DFT results

Crystal	Case	Theory	Remark	Δz of the departing fragment at 17.8 fs [angstrom]	Δz of the departing fragment at 37.3 fs [angstrom]	Δz of the departing fragment at 61.3 fs [angstrom]	Δz of the departing fragment at 94.3 fs [angstrom]	Δz of the departing fragment at 140.8 fs [angstrom]	Δz of the departing fragment at 206.8 fs [angstrom]
amorphous HfO2 with 6.7 OH per nm², then modified (added HCl: 3.3 per nm²)	recoil ejection of HfCl(OH2) from the surface, kick along the outward normal to the group fragment of 1 Hf, 1 Cl, 1 O and 2 H as a whole, which has 5 Hf-O bonds to the surface and whose Hf lies 2.37 Å below the highest atom, 1.19 nm² cell at 0 K, one trajectory after a recoil of 11.6 eV, the departing fragment being the kicked atoms with any ligands that hung on them, less any that have broken away	r2SCAN molecular dynamics	may be off, as the trajectory didn't conserve energy well; a learned potential made the glass	0.53	1.03	1.50	2.01	2.50	3.00